Computed values

Y2AgZn7 [P-4m2] was studied in r²SCAN, where its unscreened plasma energy of free electrons equals 6.00 eV, its least unscreened plasma energy over polarisations equals 5.61 eV, its lowest plasmon equals 12.59 eV, its plasmonic quality −ε1/ε2 at 633 nm equals 1.3, its sunlight absorbed by an opaque piece equals 29 % and its daylight through a 10 nm film equals 46 %. Within r²SCAN, Mg [R-3m, rhombohedral] is found to have a unscreened plasma energy of free electrons of 7.62 eV, a least unscreened plasma energy over polarisations of 7.47 eV, a lowest plasmon of 10.85 eV, a plasmonic quality −ε1/ε2 at 633 nm of 4.3, a sunlight absorbed by an opaque piece of 9 % and a daylight through a 10 nm film of 25 %. Within r2SCAN+rVV10, VTe2 [C2/m] is found to have a magnetisation of 0.21 T and a spin polarisation at Fermi level of 45 %. Within r²SCAN, Pt2NiCr [P4/mmm, tetragonal] is found to have an interband ε2 (3 eV) of 19 and an interband ε2 (5 eV) of 6.0. TcMgEu2O6 [C2/m, monoclinic] was studied in r²SCAN, where its energy of formation equals -2.75 eV per atom. Within r²SCAN, Re3U2Si5 [P4/mnc, tetragonal] is found to have a nearest neighbours (Re–Si) of 2.47 Å and a nearest neighbours (U–Si) of 2.91 Å. Within r²SCAN, Sc6In2ON [Fm-3m] is found to have a mean Bader basin volume (Sc) of 12.2 Å³, a mean Bader basin volume (In) of 37.8 Å³, a mean Bader basin volume (O) of 12.7 Å³ and a mean Bader basin volume (N) of 14.5 Å³. As measured, AlCu (η2, C2/m) has a formation enthalpy of -39.9 kJ/mol. Within r²SCAN, AlCu [C2/m, monoclinic] is found to have an energy of formation of -0.17 eV per atom. Within r²SCAN, Au4Mg3Ge [R-3m, rhombohedral] is found to have a colour CIELAB (L*) of 91, a colour CIELAB (a*) of 0.00, a colour CIELAB (b*) of -1 and a colour CIELAB (C*) of 1. Within r2SCAN+rVV10, ZrMnSr2Se5 [Cmc2_1, orthorhombic] is found to have an elastic constant (C44) of 23.5 GPa, an elastic constant (C55) of 29.0 GPa and an elastic constant (C66) of 26.9 GPa. SnRh6Tc [P4/mmm, tetragonal] was studied in r²SCAN, where its mean Bader basin volume (Tc) equals 13.0 Å³, its mean Bader basin volume (Rh) equals 14.7 Å³ and its mean Bader basin volume (Sn) equals 14.3 Å³. Rb3TbSc2Se6 [C2/m] was studied in r2SCAN+rVV10, where its mean Bader charge (Rb) equals 0.78 e, its mean Bader charge (Tb) equals 1.89 e, its mean Bader charge (Sc) equals 1.83 e and its mean Bader charge (Se) equals -1.32 e. PtRh3Zr4 [Pm, monoclinic] was studied in r²SCAN, where its states at the Fermi level per eV per atom of its element (Zr 4d) equals 0.96, its states at the Fermi level per eV per atom of its element (Rh 4d) equals 0.28 and its states at the Fermi level per eV per atom of its element (Pt 5d) equals 0.17. Within r²SCAN, ZnPt3Y2 [P6_3/mmc, hexagonal] is found to have a reflectance (450 nm) of 55 %, a reflectance (550 nm) of 54 %, a reflectance (633 nm) of 52 % and a reflectance (650 nm) of 53 %. GaNi2Co2 [R-3m, rhombohedral] was studied in r²SCAN, where its field gradient Vzz (Co) equals -0.56 ×10²¹ V/m², its field gradient's asymmetry (Co) equals 0.00, its quadrupole coupling size (Co) equals 5.64 MHz, its highest NQR line (Co) equals 1.21 MHz, its field gradient Vzz (Ni) equals -2.33 ×10²¹ V/m² and its field gradient's asymmetry (Ni) equals 0.00. CsLi2(OH)3 [P21/m] was studied in HSE, where its calculated band gap equals 6.15 eV.